Computed values

* pristine W(110), tris(dimethylamino)(methyl)silane adsorbed, 1.13 nm² cell: r2SCAN+rVV10 nearest-neighbor distance from the molecule's N to surface W 2.30 Å, percentage elongation of the most stretched Si-N bond of the adsorbate 8 %, adsorbate net charge from Bader analysis -0.33 e